HSE gives amorphous gallium zinc oxide (1:2 Ga:Zn) with one O replaced by N (mean over sites, Fermi level at the conduction band minimum, against ½N2 and ½O2) (remark: a learned potential made the glass; not checked against measurements, and a related check on crystals missed) a formation energy of the defect in the +1 charge state of 5.98 eV and a formation energy of the defect in the -1 charge state of 3.46 eV.
optB88-vdW//rev-vdW-DF2 predicts that the cyclo[C(CH₂CO)CHCHCHCH] surface species on iridium (100) (remark: the same calculation in rev-vdW-DF2 missed its lab check) has a ΔE_f (vs. H₂O(g), CH₄(g), H₂(g)) of 5.10 eV.
HISS gives interstitial H in the near-interface region of the Al₂SiO₅/GaN(0001) system (0.3 Å into the GaN from interface 2, the N face, (000-1), of GaN against Al2SiO5, bonded to 1 N at charge +1, bonded to 1 Si at charge -1, Fermi level at the VBM of GaN, against H2 molecules) (remark: one site in one model; not checked against measurements) a formation energy, charge state +1 of -2.49 eV and a formation energy, charge state -1 of 4.30 eV.
optB88-vdW//rev-vdW-DF2 predicts that SiHCl₂ adsorbed on the Si-terminated (111) face of C54-type TiSi₂ after preadsorption of 5.9 I atoms per nm² (1.36 nm² cell) (remark: the same calculation in rev-vdW-DF2 missed its lab check on clean surfaces; the surface itself rearranges; an adsorbed state may be short-lived; the layer has a lower arrangement that the search missed) has a ΔE_f (vs. HCl(g), SiH₄(g), H₂(g)) of -1.67 eV and a change in adsorbate binding energy from the clean surface (positive = weakened, negative = strengthened) of 0.68 eV.